DFT results

Mo5B2Si [Fmmm], Ge substituting for Si, 1 in 4 / PBE / DOS near E_F (about ±0.4 eV) 0.615 states/eV per atom
Cd4Hg2S3Se3 [P1, triclinic], neutral Se vacancy (next to 3 Cd and 1 Hg), 24-atom cell / SCAN / theoretical largest gap near E_F 1.175 eV / theoretical HOMO-LUMO gap 1.175 eV
Cs2HgO2 (110) [I4/mmm, tetragonal], 6.4 Å film / HSE06@PBE / theoretical minimum direct band gap 3.542 eV
Hf2PtCu (110) [P4/mmm, tetragonal], 7.0 Å film / r2SCAN / surface energy γ 1.76 J m-2
aluminum nitride, 2D form / optB88-vdW / electron affinity 2.36 eV
In2AlAsSb2 (010) [Imm2, orthorhombic], 13.2 Å film / PBEsol / ionisation energy 4.54 eV
ZrTiSeS5 [Pm, monoclinic] / LDA (remark: doubtful) / effective mass of electrons 0.74 m_e
NbW2Mo2C5 [P3m1, trigonal], Fe-on-W substitution (site 2 of 2), 1 in 8 / PBEsol / DOS near E_F (about ±0.4 eV) 0.288 states/eV per atom
LiFeP [P4/nmm, tetragonal], neutral P vacancy, 24-atom cell / LDA / DOS near E_F (about ±0.4 eV) 0.571 states/eV per atom / spin polarisation in the vicinity of the Fermi level -29.92 % / M_tot per cell 5.091 μ_B / largest local magnetic moment (spin contribution) 1.263 μ_B
rock-salt TiN [Fm-3m], (110) surface, 10.4 Å film / PET-OMat-S (machine-learned potential) / surface energy γ 2.67 J m-2
zinc-blende SnGe (110), 10.8 Å film, hydrogen-capped / PBEsol / ionisation energy 4.40 eV
InAg3O2 [Pmma, orthorhombic] / PW91 / DOS near E_F (about ±0.4 eV) 0.169 states/eV per atom